Calculated properties

| Crystal | Case | Theory | Remark | Shortest bond length Hf-F [Å] | Longest bond length Hf-F [Å] | Bond length Hf-O [Å] | Bond length Hf-Cl (to the adsorbate) [Å] |
|---|---|---|---|---|---|---|---|
| amorphous HfO2 with 6.7 F per nm² | surface Hf atom (bonded to 5 F and O, and to Cl of the adsorbate; 1.7 Å below the adsorbate-free surface's top heavy atom) beside reacted SiCl4 (split into Cl3Si (on O) and Cl (on Hf)), coverage 0.84 per nm² | r2SCAN+rVV10 | one small patch, and a learned potential made the glass; the surface is metastable, as it has a lower form; other products may be lower | 1.89 | 2.22 | 2.02 | 2.72 |